| compound | symmetry | case | lab value | functional | remark | result |
|---|---|---|---|---|---|---|
| β-Si3N4 | - | - | Si3N4 (amorphous): band gap = 5.0 eV (approximate value) | PBE0@PBE | - | theoretical largest energy gap near the Fermi level 6.497 eV; theoretical HOMO-LUMO gap 6.497 eV |
| TiO2(B) | - | (100) surface, 11.5 Å thick | TiO2 (rutile, P42/mnm): mean surface energy = 2.2 J/m² (surface enthalpy) | PBEsol+U | doubtful: it includes the strain energy of another functional's geometry | surface energy 0.9 J m⁻² |
| YF3 | Pm-3m | - | - | r2SCAN meta-GGA | doubtful | harmonic mean of the directional hole effective masses 4.331 mₑ |
| GaAlN2 | P3m1 | (11-20) surface, 7.9 Å thick | - | DFT (PBE) | - | ionization energy 5.7 eV |
| HfZr3C4 | Pm-3m | - | - | DFT (PBEsol) | - | formation energy -1.0 eV per atom |
| PdAs2 | I4/mmm | sheet, 2 layers | - | LDA (VWN) | doubtful | density of states within about 0.2 eV of the Fermi energy 0.403 states/eV per atom |
| ZrNb2 | Fmmm | (010) surface, 4.9 Å film | - | PW91 | doubtful: it includes the strain energy of another functional's geometry | surface energy 1.7 J m⁻² |
| MgIr2Si | Fm-3m | (110) surface, 6.3 Å film | - | r2SCAN meta-GGA | - | mean distance to the closest neighbouring atom 2.532 Å; geometric slab thickness excluding atomic radii 5.343 Å; smallest interatomic separation 2.471 Å |
| Sc2YN3 | P-3m1 | (10-10) surface, 11.3 Å film | - | DFT (PBEsol) | - | vacuum work function 3.6 eV |
| MoSi2-type Ti2Zn | - | (110) surface, 6.4 Å thick | - | RPBE | doubtful: it includes the strain energy of another functional's geometry | surface energy 2.0 J m⁻² |
| In2Al2PAs3 | Cm | (010) surface, 4.1 Å thick | - | DFT (PBEsol) | - | surface energy 0.6 J m⁻² |
| ZrB12 | Fm-3m | (001) surface, 7.4 Å thick | - | DFT (PBEsol) | - | surface energy 4.0 J m⁻² |